crystal & symmetry & system & functional & remark & ballistic conductance relative to the clean film along the same crystal direction \\
\hline
orthorhombic TiSi2 & Fddd & suspended (111)-oriented film, 1.24 nm in thickness,, axes labelled so that a is shortest and c longest, 20-layer slab, both surfaces Si-terminated, cut plane 0.28 Å above the next Si layer, 4.4 O atoms/nm² in an ordered overlayer on the upper surface, T = 300 K, transport along [1-10] & PBEsol on rescaled r2SCAN geometries & not checked against measurements; partly reconstructed from the ideal cut; for the clean film: partly reconstructed from the ideal cut & 0.940 \\
tetragonal TaAs & I4_1md & suspended (001)-oriented film, 1.17 nm in thickness,, 8 atomic planes, different top and bottom terminations (top: Ta), ordered array of 8.4 O adatoms per nm² on the upper surface, at 300 K, current flow in the better-conducting in-plane ⟨100⟩ direction & PBEsol on rescaled r2SCAN geometries & not checked against measurements; for the clean film: a lower magnetic state may have been missed & 0.872 \\
TaN & P-6m2 & free-standing 1.3 nm thick (0001) film, 9 atomic layers, both faces Ta-terminated, with 6.7 N atoms/nm² adsorbed in an ordered layer on the top face, 300 K, current along [1-100] & RPBE on rescaled r2SCAN geometries & not checked against measurements; a slightly lower magnetic state may exist; for the clean film: functionals differ widely on its moments & 0.810 \\
TaP & I41md & free-standing 1.14 nm thick (001) film, 8 atomic layers, unlike faces with the top one Ta-terminated, with 9 N atoms/nm² adsorbed in an ordered layer on the top face, 300 K, current along the more conductive in-plane <100> axis & RPBE on rescaled r2SCAN geometries & not checked against measurements; for the clean film: functionals differ widely on its moments & 0.821 \\